Calculated properties

Within r²SCAN, O$_{12}$P$_{3}$SbTiZn (R3c, No. 161) is found to have a number of 3d electrons per zinc atom in filled states of 10, a centre of gravity of the occupied Zn 3d states with respect to the top of the valence band of -5.65 eV, a number of 3d electrons per titanium atom in filled states of 1.9, a centre of gravity of the occupied Ti 3d states with respect to the top of the valence band of -5.21 eV, a number of 5s electrons per antimony atom in filled states of 1.7 and a centre of gravity of the occupied Sb 5s states with respect to the top of the valence band of -5.84 eV.
CH3Cl (Cmc21) was studied in r²SCAN+rVV10, where its number of 2p electrons per carbon atom in filled states equals 3.3, its centre of gravity of the occupied C 2p states with respect to the top of the valence band equals -4.06 eV, its number of 1s electrons per hydrogen atom in filled states equals 0.7, its centre of gravity of the occupied H 1s states with respect to the top of the valence band equals -5.16 eV, its number of 3p electrons per chlorine atom in filled states equals 5.2 and its centre of gravity of the occupied Cl 3p states with respect to the top of the valence band equals -1.46 eV.
ordered Sr$_{0.25}$Ca$_{0.75}$Pt$_{2}$ (R3m, No. 160) was studied in r²SCAN, where its number of 5d electrons per platinum atom in filled states equals 9.2 and its platinum 5d band centre (filled states only, Fermi level at zero) equals -3.37 eV.
Within r²SCAN, MnPd$_{4}$Zn (C2/m, No. 12) is found to have a number of 3d electrons per manganese atom in filled states of 5.4, a manganese 3d band centre (filled states only, Fermi level at zero) of -3.17 eV, a number of 4d electrons per palladium atom in filled states of 9.5, a palladium 4d band centre (filled states only, Fermi level at zero) of -2.71 eV, a number of 3d electrons per zinc atom in filled states of 10 and a zinc 3d band centre (filled states only, Fermi level at zero) of -7.17 eV.